Computed values

| Formula | Symmetry | Case | Functional | Result |
|---|---|---|---|---|
| tetragonal sodium silver aluminum silicide Na4Ag3Al10Si4 | I4/mmm, No. 139 | spin-orbit: if heavy | phonons alone in r²SCAN, at 300 K | phonon contribution to the electrical resistivity at 300 K at the r2SCAN level, with any spin-orbit coupling (SOC) correction included 20.88 uOhm cm; electron MFP at 300 K (r²SCAN, incl. SOC correction if any) 17.6 nm |
| orthorhombic intermetallic YAg3 | Pmmn, No. 59 | spin-orbit: if heavy | phonons alone in r²SCAN, at 300 K | phonon contribution to the electrical resistivity at 300 K at the r2SCAN level, with any spin-orbit coupling (SOC) correction included 16.23 uOhm cm; electron MFP at 300 K (r²SCAN, incl. SOC correction if any) 11.2 nm |
| orthorhombic intermetallic SrMg5Pd | Cmcm, No. 63 | spin-orbit: if heavy | phonons alone in r²SCAN, at 300 K | phonon contribution to the electrical resistivity at 300 K at the r2SCAN level, with any spin-orbit coupling (SOC) correction included 13.86 uOhm cm; electron MFP at 300 K (r²SCAN, incl. SOC correction if any) 13.3 nm |
| tetragonal intermetallic HfZrGa6 | I4mm, No. 107 | spin-orbit: if heavy | the Boltzmann equation for a metal (on r²SCAN's electron-phonon coupling, with PBEsol's spin-orbit correction) | phonon contribution to the electrical resistivity at 300 K at the r2SCAN level, with any spin-orbit coupling (SOC) correction included 13.82 uOhm cm; ρph(300 K) along the best-conducting direction (r2SCAN, SOC-corrected where applicable) 11.24 uOhm cm; r2SCAN electrical resistivity anisotropy ratio (max/min, including any SOC correction) 2.27; electron MFP at 300 K (r²SCAN, incl. SOC correction if any) 13.9 nm; electron Drude lifetime τD at T = 300 K from r2SCAN, with spin–orbit correction if any 14.3 fs; line resistivity at 8 nm linewidth and 300 K (square cross-section, r2SCAN with any spin-orbit coupling correction) 29.0 uOhm cm |
| trigonal scandium magnesium nitride ScMg7N2 | P-3m1, No. 164 | spin-orbit: if heavy | phonons alone in r²SCAN, at 300 K | phonon contribution to the electrical resistivity at 300 K at the r2SCAN level, with any spin-orbit coupling (SOC) correction included 13.17 uOhm cm; electron MFP at 300 K (r²SCAN, incl. SOC correction if any) 16.9 nm |
| tetragonal lanthanum gold telluride La5AuTe4 | I4/mmm, No. 139 | spin-orbit: if heavy | the Boltzmann equation for a metal (on r²SCAN's electron-phonon coupling, with PBEsol's spin-orbit correction) | phonon contribution to the electrical resistivity at 300 K at the r2SCAN level, with any spin-orbit coupling (SOC) correction included 105.14 uOhm cm; ρph(300 K) along the best-conducting direction (r2SCAN, SOC-corrected where applicable) 79.76 uOhm cm; r2SCAN electrical resistivity anisotropy ratio (max/min, including any SOC correction) 3.62; electron MFP at 300 K (r²SCAN, incl. SOC correction if any) 3.4 nm; Drude relaxation time at 300 K 7.6 fs; line resistivity at 8 nm linewidth and 300 K (square cross-section, r2SCAN with any spin-orbit coupling correction) 102.0 uOhm cm |
| tetragonal Ti9Ge5Si2 | I-42m, No. 121 | spin-orbit: if heavy | phonons alone in r²SCAN, at 300 K | phonon contribution to the electrical resistivity at 300 K at the r2SCAN level, with any spin-orbit coupling (SOC) correction included 62.58 uOhm cm; electron MFP at 300 K (r²SCAN, incl. SOC correction if any) 5.2 nm |
| tetragonal intermetallic HfZrOs2 | P4/mmm, No. 123 | spin-orbit: if heavy | the Boltzmann equation for a metal (on r²SCAN's electron-phonon coupling, with PBEsol's spin-orbit correction) | phonon contribution to the electrical resistivity at 300 K at the r2SCAN level, with any spin-orbit coupling (SOC) correction included 4.90 uOhm cm; ρph(300 K) along the best-conducting direction (r2SCAN, SOC-corrected where applicable) 4.76 uOhm cm; r2SCAN electrical resistivity anisotropy ratio (max/min, including any SOC correction) 1.04; electron MFP at 300 K (r²SCAN, incl. SOC correction if any) 61.8 nm; Drude relaxation time at 300 K 60.3 fs; line resistivity at 8 nm linewidth and 300 K (square cross-section, r2SCAN with any spin-orbit coupling correction) 34.4 uOhm cm |
| Pt2HfAl | P63/mmc | spin-orbit: if heavy | the Boltzmann equation for a metal (on r²SCAN's electron-phonon coupling, with PBEsol's spin-orbit correction) | phonon contribution to the electrical resistivity at 300 K at the r2SCAN level, with any spin-orbit coupling (SOC) correction included 23.48 uOhm cm; ρph(300 K) along the best-conducting direction (r2SCAN, SOC-corrected where applicable) 17.29 uOhm cm; r2SCAN electrical resistivity anisotropy ratio (max/min, including any SOC correction) 4.79; electron MFP at 300 K (r²SCAN, incl. SOC correction if any) 9.4 nm; Drude relaxation time at 300 K 13.3 fs; line resistivity at 8 nm linewidth and 300 K (square cross-section, r2SCAN with any spin-orbit coupling correction) 30.8 uOhm cm |
| tetragonal intermetallic Mg8CuAg2In3 | P4/mmm, No. 123 | spin-orbit: if heavy | phonons alone in r²SCAN, at 300 K | phonon contribution to the electrical resistivity at 300 K at the r2SCAN level, with any spin-orbit coupling (SOC) correction included 7.93 uOhm cm; electron MFP at 300 K (r²SCAN, incl. SOC correction if any) 14.5 nm |
| tetragonal In4GeAs3 | I-42m, No. 121 | spin-orbit: if heavy | phonons alone in r²SCAN, at 300 K | phonon contribution to the electrical resistivity at 300 K at the r2SCAN level, with any spin-orbit coupling (SOC) correction included 49.96 uOhm cm; electron MFP at 300 K (r²SCAN, incl. SOC correction if any) 6.0 nm |
| rhombohedral platinum telluride PtTe | R-3m, No. 166 | spin-orbit: if heavy | the Boltzmann equation for a metal (on r²SCAN's electron-phonon coupling, with PBEsol's spin-orbit correction) | phonon contribution to the electrical resistivity at 300 K at the r2SCAN level, with any spin-orbit coupling (SOC) correction included 15.40 uOhm cm; ρph(300 K) along the best-conducting direction (r2SCAN, SOC-corrected where applicable) 12.39 uOhm cm; r2SCAN electrical resistivity anisotropy ratio (max/min, including any SOC correction) 2.41; electron MFP at 300 K (r²SCAN, incl. SOC correction if any) 8.8 nm; electron Drude lifetime τD at T = 300 K from r2SCAN, with spin–orbit correction if any 10.8 fs; line resistivity at 8 nm linewidth and 300 K (square cross-section, r2SCAN with any spin-orbit coupling correction) 24.9 uOhm cm |